r2SCAN predicts that W on In's site in zinc-blende InP (F-43m) (net spin 2 μB at charge +1 and 1 μB at charge 0) has a mass-weighted displacement ΔQ between the charge states (+1/0) of 1.30 amu^½ Å and a largest displacement of an atom between the charge states (+1/0) of 0.04 Å.
HISS gives a carbon-on-silicon substitution in beta-Si₃N₄ (P6₃/m) (total magnetization (μB): 0 for q = -2, 1 for q = -3) (remark: one charge is never the lowest (negative U)) a mass-weighted displacement ΔQ between the charge states (-2/-3) of 5.60 amu^½ Å and a largest displacement of an atom between the charge states (-2/-3) of 0.89 Å.
HSE06 predicts that Cr on Ga's site in zinc-blende GaSb (F-43m) (net spin 3 μB at charge 0 and 4 μB at charge -1) (remark: may be a broken-symmetry spin state) has a mass-weighted displacement ΔQ between the charge states (0/-1) of 3.58 amu^½ Å and a largest displacement of an atom between the charge states (0/-1) of 0.13 Å.
HISS predicts that an arsenic vacancy next to a carbon-on-arsenic substitution in zinc blende GaAs (total magnetization (μB): 1 for q = -1, 0 for q = -2) (remark: one charge is never the lowest (negative U); the pair isn't bound at some charges) has a mass-weighted displacement ΔQ between the charge states (-1/-2) of 9.97 amu^½ Å and a largest displacement of an atom between the charge states (-1/-2) of 0.72 Å.
r2SCAN predicts that an indium vacancy next to a molybdenum-on-indium substitution in bixbyite In₂O₃ (on In bonded to 6 O at 2.19 Å on average and In bonded to 6 O at 2.19 Å on average, magnetization 1 μB per cell at charge +3 and 0 μB per cell at charge +2) (remark: one charge is never the lowest (negative U)) has a mass-weighted displacement ΔQ between the charge states (+3/+2) of 3.39 amu^½ Å and a largest displacement of an atom between the charge states (+3/+2) of 0.13 Å.
r2SCAN predicts that a cobalt-on-germanium substitution in rutile GeO₂ (total magnetization (μB): 1 for q = 0, 0 for q = -1) (remark: a lower electronic state was found) has a mass-weighted displacement ΔQ between the charge states (0/-1) of 0.80 amu^½ Å and a largest displacement of an atom between the charge states (0/-1) of 0.04 Å.
r2SCAN predicts that hydrogen in an interstitial position next to a barium-on-hafnium substitution in baddeleyite-type HfO₂ (total magnetization (μB): 1 for q = -2, 0 for q = -3) (remark: one charge is never the lowest (negative U)) has a mass-weighted displacement ΔQ between the charge states (-2/-3) of 3.91 amu^½ Å and a largest displacement of an atom between the charge states (-2/-3) of 0.33 Å.
HISS predicts that Sc on Al's site in rhombohedral LaAlO3 (R-3c) (net spin 1 μB at charge +1 and 0 μB at charge 0) has a mass-weighted displacement ΔQ between the charge states (+1/0) of 2.70 amu^½ Å and a largest displacement of an atom between the charge states (+1/0) of 0.22 Å.
HISS gives an iron-on-silicon substitution in zinc blende SiC (total magnetization (μB): 3 for q = +1, 4 for q = 0) a mass-weighted displacement ΔQ between the charge states (+1/0) of 0.76 amu^½ Å and a largest displacement of an atom between the charge states (+1/0) of 0.06 Å.
HSE06 gives H_i near the SiO₂/4H-SiC(0001) and (000-1) interfaces (structure model 3) (0.1 Å into the amorphous SiO2 from interface 2, the C face, (000-1), of 4H-SiC against SiO2, bonded to 1 C at charge +1, bonded to 1 Si at charge -1) (remark: one site in one model; a metastable level; its depth differs with its charge; this method missed its lab check; includes rebonding) a mass-weighted displacement ΔQ between the charge states (0/-1) of 9.9 amu^½ Å.
r2SCAN gives N on O's site in HfZrO4 (Pc) (on the O site with 1 Hf + 2 Zr neighbours at a mean 2.11 Å, net spin 0 μB at charge +3 and 1 μB at charge +2, in a metastable form at charge +2) (remark: it has rearranged away from the named sites) a mass-weighted displacement ΔQ between the charge states (+3/+2) of 5.24 amu^½ Å and a largest displacement of an atom between the charge states (+3/+2) of 0.68 Å.
r2SCAN predicts that hydrogen in an interstitial position next to a gallium-on-aluminum substitution in alpha-Al₂O₃ (R3̄c) (total magnetic moment 0 μB for q = +1 and 1 μB for q = 0, metastable configuration at q = 0) (remark: one charge is never the lowest (negative U)) has a mass-weighted displacement ΔQ between the charge states (+1/0) of 2.35 amu^½ Å and a largest displacement of an atom between the charge states (+1/0) of 0.52 Å.
HISS gives a mercury-on-titanium substitution in tetragonal TiSrO₃ (total magnetization (μB): 0 for q = +2, 1 for q = +1) (remark: one charge is never the lowest (negative U); depends on the cell's size; may include a distortion of the host itself) a mass-weighted displacement ΔQ between the charge states (+2/+1) of 1.82 amu^½ Å and a largest displacement of an atom between the charge states (+2/+1) of 0.15 Å.
r2SCAN predicts that oxygen in an interstitial position next to sulfur on a lattice site in diamond cubic Si (Fd3̄m) (total magnetization (μB): 0 for q = +2, 1 for q = +1) has a mass-weighted displacement ΔQ between the charge states (+2/+1) of 2.24 amu^½ Å and a largest displacement of an atom between the charge states (+2/+1) of 0.23 Å.
HSE06 gives a carbon-on-oxygen substitution next to an arsenic-on-silicon substitution in low quartz (SiO₂) (total magnetic moment 2 μB for q = +3 and 1 μB for q = +2, metastable configuration at q = +2) (remark: it has rearranged away from the named sites; one charge is never the lowest (negative U); the same atoms are lower as another defect; the spin is unsure; the pair isn't bound at some charges; an unsure charge correction) a mass-weighted displacement ΔQ between the charge states (+3/+2) of 3.77 amu^½ Å and a largest displacement of an atom between the charge states (+3/+2) of 0.37 Å.
DD-r²SCAN gives a fluorine-on-nitrogen substitution next to a beryllium-on-gallium substitution in wurtzite GaN (total magnetization (μB): 1 for q = 0, 0 for q = -1) (remark: one charge is never the lowest (negative U)) a mass-weighted displacement ΔQ between the charge states (0/-1) of 3.59 amu^½ Å and a largest displacement of an atom between the charge states (0/-1) of 0.31 Å.
r2SCAN gives silver on a lattice site in cubic diamond (C) (total magnetization (μB): 3 for q = 0, 2 for q = -1) (remark: the spin is unsure) a mass-weighted displacement ΔQ between the charge states (0/-1) of 0.91 amu^½ Å and a largest displacement of an atom between the charge states (0/-1) of 0.07 Å.
HSE06 gives an As vacancy near the interface of Al₂O₃ on an As-terminated GaAs(001) surface (3.6 Å into the GaAs from interface 1, the upper As-terminated (001) face of GaAs against Al2O3, at a site bonded to 4 Ga) (remark: one site in one model; includes a wider rearrangement of the stack; the defect moves or rebonds away from this site; not converged with the cell's size; this method missed its lab check; includes rebonding) a mass-weighted displacement ΔQ between the charge states (+1/-1) of 15.0 amu^½ Å.
HSE06 predicts that Zn on Al's site near the interface of amorphous Al2O3 on amorphous InGa3Zn2O8 (0.2 Å into the amorphous Al2O3 from interface 2, at a site bonded to 4 O) (remark: one site in one model; a metastable level; involves a charge at which the stack's own anions bond to each other; this method missed its lab check; includes rebonding) has a mass-weighted displacement ΔQ between the charge states (+1/0) of 9.9 amu^½ Å.
r2SCAN predicts that the oxygen self-interstitial in cubic Y₂O₃ (total magnetization (μB): 0 for q = +2, 1 for q = +1) (remark: one charge would lose its carrier to a band) has a mass-weighted displacement ΔQ between the charge states (+2/+1) of 7.52 amu^½ Å and a largest displacement of an atom between the charge states (+2/+1) of 1.27 Å.
HSE06 gives a phosphorus-on-oxygen substitution in beta-Ga₂O₃ (O site surrounded by 4 Ga atoms averaging 2.01 Å away, m_tot(q = +5) = 0 μB, m_tot(q = +4) = 1 μB) (remark: it has rearranged away from the named sites; the same atoms are lower as another defect; one charge is never the lowest (negative U); an unsure charge correction) a mass-weighted displacement ΔQ between the charge states (+5/+4) of 4.12 amu^½ Å and a largest displacement of an atom between the charge states (+5/+4) of 0.42 Å.
r2SCAN predicts that the oxygen self-interstitial next to a hafnium-on-indium substitution in ZnGaInO₄ (P2/m) (ordered-cation cell, In site, coordination number 6 (O), d_avg = 2.19 Å, M = 1 μB (q = 0), M = 0 μB (q = -1)) (remark: one charge is never the lowest (negative U)) has a mass-weighted displacement ΔQ between the charge states (0/-1) of 3.41 amu^½ Å and a largest displacement of an atom between the charge states (0/-1) of 0.23 Å.
HISS predicts that hydrogen in an interstitial position next to a silicon-on-zinc substitution in wurtzite ZnO (P6₃mc) (total magnetization (μB): 1 for q = +2, 0 for q = +1) (remark: one charge is never the lowest (negative U); the pair isn't bound at some charges) has a mass-weighted displacement ΔQ between the charge states (+2/+1) of 2.77 amu^½ Å and a largest displacement of an atom between the charge states (+2/+1) of 0.53 Å.
r2SCAN predicts that an antimony-on-silicon substitution in sinoite (Si₂N₂O) (total magnetization (μB): 0 for q = -1, 1 for q = -2) (remark: one charge is never the lowest (negative U); the same atoms are lower as another defect) has a mass-weighted displacement ΔQ between the charge states (-1/-2) of 4.95 amu^½ Å and a largest displacement of an atom between the charge states (-1/-2) of 0.58 Å.